Computed values

| Crystal | Space group | Method | Result |
|---|---|---|---|
| TlInRe<sub>2</sub>O<sub>8</sub> | P-3m1, #164 | r²SCAN | per-atom electron population of the occupied Tl(6s) states 1.9; band center ε_6s − E<sub>VBM</sub> of occupied Tl states -3.14 eV; per-atom electron population of the occupied Tl(6p) states 0.4; band center ε_6p − E<sub>VBM</sub> of occupied Tl states -4.42 eV; per-atom electron population of the occupied In(5s) states 1.9; band center ε_5s − E<sub>VBM</sub> of occupied In states -0.93 eV |
| KGd<sub>2</sub>CuMo<sub>4</sub>O<sub>16</sub> | C2/c, #15 | r²SCAN | mean Bader atomic volume of potassium 19.3 Å3; mean Bader atomic volume of gadolinium 14.0 Å3; mean Bader atomic volume of copper 11.2 Å3; mean Bader atomic volume of molybdenum 9.8 Å3; mean Bader atomic volume of oxygen 14.0 Å3 |
| Sc<sub>4</sub>CON<sub>2</sub> | I4/mmm, #139 | r²SCAN | α<sub>s</sub> (opaque sample) 68 %; visible transmittance T<sub>vis</sub> at a film thickness of 10 nm 50 %; hyperbolic window width 0.00 eV; average interband dielectric loss factor ε″ over the 800–2500 nm band 6.1 |
| BiNiPuO<sub>6</sub> | P-31c, #163 | r2SCAN+U shifted to the HSE06 gap | calculated energy difference ΔE (absorption onset minus band gap) 0.13 eV; direct absorption onset at α = 10 μm⁻¹ 2.21 eV; α at 589 nm (direct transitions only) 2.6 per μm; theoretical maximum power conversion efficiency of a 0.5 μm thick solar cell from direct absorption 19.6 % |